The band of the symmetric Si-C stretch of CH3 bonded to Si (mixed with the symmetric Si-O stretch of O bonded to two Si; one mode per cell) at the reacting site before the step O-SiMe3* + MgCp2 → O-Mg(C5H5)* + Si(C5H5)Me3 (earlier: SiMe3(NMe2) binds at O-H and loses NMe2 as HNMe2) on hydroxylated (101) face of α-cristobalite SiO$_{2}$ with 4.9 OH nm⁻² present as single silanols (A$_{cell}$ = 1.6 nm²) was studied in DFT-PBEsol (remark: not checked against measurements; less sure, as it couples to atoms that were held; rough, from few k-points), where its per-cell infrared absorption intensity summed over x and y in the surface plane equals 1.1 km/mol.
The band of the N-H stretch of weakly hydrogen-bonded NH bonded to two Si (one mode per cell) at the reacting site after the step N-H* + HfCl4 → N-HfCl3* + HCl on β-Si$_{3}$N$_{4}$(0001) (NH$_{2}$: 6.0 nm⁻², NH: 6.0 nm⁻²) (A$_{cell}$ = 1.5 nm²) was studied in rev-vdW-DF2 (remark: not checked against measurements; the product may have lower forms), where its IR band intensity per simulation cell (electric field along the surface normal) equals 12 km/mol.
The band of the Mo-O stretch of O bonded to Ge and Mo (one mode per cell) at the reacting site before the step MoO2Cl* → MoO2* + Cl* (earlier: MoO2Cl2 dissociates at its bond to Cl) on p(2×2) buckled-dimer reconstruction of clean Ge(100) (A$_{cell}$ = 1.3 nm²) was studied in DFT-PBEsol (remark: not checked against measurements; rough, from few k-points), where its per-cell infrared absorption intensity summed over x and y in the surface plane equals 390 km/mol.
Within DFT-PBEsol, the band of the rock of CH3 bonded to In (the higher in wavenumber of 2 such; 2 modes per cell) at the reacting site after the step O-H* + InMe3 → O-InMe2* + CH4 on hydroxylated m-HfO$_{2}$($\bar{1}$11) (2.3 terminal OH and 2.3 μ-OH per nm²) (A$_{cell}$ = 1.3 nm²) (remark: not checked against measurements; another conformer than in r2SCAN+rVV10; noisy force constants; the product may have lower forms) is found to have an IR band intensity per simulation cell (electric field along the surface normal) of 38 km/mol.
The band of the symmetric C-H stretch of CH3 bonded to C (2 modes per cell) at the reacting site before the step O-AlMe(OiPr)* + H2O → O-Al(OH)(OiPr)* + CH4 (earlier: AlMe2(OiPr) monomer binds at O-H and loses Me as CH4) on amorphous InGaZnO$_{4}$ surface carrying 6.9 × 10¹⁴ OH/cm² (A$_{cell}$ = 1.2 nm²) was studied in DFT-PBEsol (remark: not checked against measurements; one small patch, and a learned potential made the glass; rough, from few k-points), where its per-cell infrared absorption intensity summed over x and y in the surface plane equals 17 km/mol.
Within rev-vdW-DF2, the band of the rock of CH2 bonded to C and three Ru (one mode per cell) at the reacting site after the step ZnEt2 → ZnEt* + Et* on clean Ru(0001) (A$_{cell}$ = 1.0 nm²) (remark: not checked against measurements; the product may have lower forms) is found to have an IR band intensity per simulation cell (electric field along the surface normal) of 0.0 km/mol.
The band of the symmetric Mo-O stretch of OH bonded to three Mo (one mode per cell) at the reacting site before the step OH* → O* + H* (earlier: OH is adsorbed alone) on bare Mo(110) (1.1 nm² cell) was studied in rev-vdW-DF2 (remark: not checked against measurements), where its IR band intensity per simulation cell (electric field along the surface normal) equals 0.4 km/mol.
Within DFT-PBEsol, the band of the antisymmetric deformation of CH3 bonded to Si (2 modes per cell) at the reacting site after the step SiH3CH3(g) → SiH2CH3* + H* (at the two atoms of one dimer (bare Si and bare Si)) on clean Si$_{0.5}$Ge$_{0.5}$(001)(2×1) (A$_{cell}$ = 2.5 nm²) (remark: not checked against measurements; the product may have lower forms) is found to have an IR band intensity per simulation cell (electric field along the surface normal) of 4.0 km/mol.
The band of the antisymmetric Ge-H stretch of GeH3 bonded to Si (one mode per cell) at the reacting site after the step GeH4(g) → GeH3* + H* (at the two atoms of one dimer (bare Si and bare Si)) on clean Si$_{0.75}$Ge$_{0.25}$(001)(2×1) (A$_{cell}$ = 2.4 nm²) was studied in rev-vdW-DF2 (remark: not checked against measurements; the product may have lower forms), where its IR band intensity per simulation cell (electric field along the surface normal) equals 0.3 km/mol.
Within r2SCAN+rVV10, the band of the antisymmetric N-C stretch of CH3 bonded to N (mixed with the rock of CH3 bonded to N; the 2nd highest in wavenumber of 3 such; one mode per cell) at the reacting site after the step Hf(NMe2)4 → Hf(NMe2)3* + NMe2* on bare AlN(10$\bar{1}$0) surface (A$_{cell}$ = 0.9 nm²) (remark: not checked against measurements; the product may have lower forms) is found to have an IR band intensity per simulation cell (electric field along the surface normal) of 0.4 km/mol.
Within DFT-PBEsol, the band of the rock of GeH3 bonded to Ge (4 modes per cell) at the reacting site after the step Ge2H6(g) → GeH3* + GeH3* (at two bonded surface atoms (bare Ge and bare Ge)) on otherwise H-covered Si(110) (1.3 nm² cell) (remark: not checked against measurements; the product may have lower forms) is found to have an IR band intensity per simulation cell (electric field along the surface normal) of 1.9 km/mol.
The band of the symmetric Ga-N stretch of N bonded to three Ga and Hf (mixed with the skeletal bend at Ga bonded to four N; 2 modes per cell) at the reacting site after the step Hf(NMe2)4 → Hf(NMe2)3* + NMe2* on bare GaN(10$\bar{1}$0) surface (A$_{cell}$ = 1.0 nm²) was studied in DFT-PBEsol (remark: not checked against measurements; the product may have lower forms; rough, from few k-points), where its per-cell infrared absorption intensity summed over x and y in the surface plane equals 94 km/mol.
The band of the scissor of CH2 bonded to C and Rh (mixed with the antisymmetric deformation of CH3 bonded to C; one mode per cell) at the reacting site after the step ZnEt2 → ZnEt* + Et* on clean Rh(111) (A$_{cell}$ = 1.0 nm²) was studied in rev-vdW-DF2 (remark: not checked against measurements; the product may have lower forms), where its IR band intensity per simulation cell (electric field along the surface normal) equals 1.8 km/mol.
Within rev-vdW-DF2, the band of the bend of OH bonded to two Al and Hf (the lower in wavenumber of 2 such; one mode per cell) at the reacting site after the step O-H* + O-Hf(OH)3* → (O)2Hf(OH)2* + H2O (earlier: HfCl4 binds at O-H and loses Cl as HCl, then H2O replaces the grafted group's Cl with OH, releasing HCl (three times)) on hydroxyl-terminated α-Al$_{2}$O$_{3}$(0001) (15.3 μ-OH/nm²) (A$_{cell}$ = 1.4 nm²) (remark: not checked against measurements; the product may have lower forms) is found to have an IR band intensity per simulation cell (electric field along the surface normal) of 20 km/mol.
Within r2SCAN+rVV10, the band of the symmetric N-H stretch of NH2 bonded to two Ir (2 modes per cell) at the reacting site after the step N2H4 → NH2* + NH2* (N2H4 dissociates at its N-N bond) on clean Ir(111) (A$_{cell}$ = 1.0 nm²) (remark: not checked against measurements; the product may have lower forms) is found to have an IR band intensity per simulation cell (electric field along the surface normal) of 1.1 km/mol.
Within DFT-PBEsol, the band of the skeletal bend at C bonded to Mo and O (mixed with the skeletal bend at Mo bonded to five C and four W; 4 modes per cell) at the reacting site after the step Mo(CO)6 → Mo(CO)5* + CO* on bare W(110) (1.1 nm² cell) (remark: not checked against measurements; the product may have lower forms) is found to have an IR band intensity per simulation cell (electric field along the surface normal) of 21 km/mol.